compound; symmetry; case; functional; Voronoi atomic spin population ρ [electrons]
monoclinic HfO2; P2_1/c, No. 14; pair made of a F substitutional on O and a Nb substitutional on Hf, charge 0, spin 1, on the O site with 3 Hf at a mean 2.08 Å, about C1 symmetry, nucleus: Hf with 7 O at 2.02 to 2.26 Å, 3.92 Å from the atom with the most spin; PBEsol on HSE06 geometries; 0.018